Computed values

crystal; symmetry; system; functional; result
fcc copper; -; +1.5% biaxial strain in the (110) plane, other dimensions held; PET-OMat-S (machine-learned potential); "E_strain 5.207 meV atom⁻¹; mean in-plane stress σ_∥ (positive = tensile) 4.506 GPa"
AgSnGaF6; P3; +3% biaxial strain in the (0001) plane; BEEF-vdW; "E_strain 5.296 meV atom⁻¹; mean in-plane stress σ_∥ (positive = tensile) 2.060 GPa"
T-yttrium orthoniobate; -; +1.5% uniaxial strain along [001]; DFT-PBEsol; "E_strain 1.549 meV atom⁻¹; uniaxial normal stress (compression negative) 2.694 GPa"
GaAl₅P₅As; Cm, monoclinic; -1% biaxial strain in the (001) plane; DFT (r2SCAN); "E_strain 2.477 meV atom⁻¹; mean in-plane stress σ_∥ (positive = tensile) -1.917 GPa"
InAl₃P₃Sb; Pmm2, orthorhombic; -1.5% biaxial strain in the (001) plane; r2SCAN-L; "E_strain 3.962 meV atom⁻¹; mean in-plane stress σ_∥ (positive = tensile) -1.751 GPa"
Pb₄SSe₂Te; P4/mmm, tetragonal; +0.5% biaxial strain in the (001) plane; GFN1-xTB (tight binding); "E_strain 1.122 meV atom⁻¹; mean in-plane stress σ_∥ (positive = tensile) 1.446 GPa"
SnGe₄SSe₄; R3m, rhombohedral; -3% uniaxial strain along [0001]; DFT (r2SCAN); "E_strain 1.115 meV atom⁻¹; uniaxial normal stress (compression negative) -0.548 GPa"
Mg3BN3; P4/mmm; +1% biaxial strain in the (001) plane; DFT-PBEsol; "E_strain 1.737 meV atom⁻¹; mean in-plane stress σ_∥ (positive = tensile) 2.646 GPa"
Cd₅S₂Se₃; R3m, rhombohedral; +1% biaxial strain in the (0001) plane; DFT (r2SCAN); "E_strain 1.542 meV atom⁻¹; mean in-plane stress σ_∥ (positive = tensile) 0.892 GPa"
Cu2CdSiS4; Pmn21; -1.5% uniaxial strain along [010]; DFT (r2SCAN); "E_strain 1.098 meV atom⁻¹; uniaxial normal stress (compression negative) -1.222 GPa"
barium titanium oxide; Amm2, orthorhombic; +3% shear strain between [010] and [001]; optPBE-vdW; "E_strain 0.667 meV atom⁻¹; σ_shear 0.526 GPa"
Fr2CdH4; I4/mmm; +5.4% shear strain between [001] and [110]; DFT-PBEsol; "E_strain 1.253 meV atom⁻¹; σ_shear 0.382 GPa"
BiN₂F₅; Immm, orthorhombic; +2.4% shear strain between [010] and [100]; r2SCAN+D3(BJ); "E_strain 0.200 meV atom⁻¹; σ_shear 0.160 GPa"
Si7C; P-4m2; +0.5% biaxial strain in the (001) plane; GFN1-xTB (tight binding); "E_strain 0.437 meV atom⁻¹; mean in-plane stress σ_∥ (positive = tensile) 0.811 GPa"
Sn₃Ge₂S₁₀; P-3m1, trigonal; -2.4% biaxial strain in the (0001) plane; vdW-DF3-opt1; "E_strain 12.91 meV atom⁻¹; mean in-plane stress σ_∥ (positive = tensile) -4.139 GPa"
orthorhombic tridymite (SiO2); C2221; -3% uniaxial strain along [001]; non-SCC DFTB (tight binding); "E_strain 1.733 meV atom⁻¹; uniaxial normal stress (compression negative) -1.494 GPa"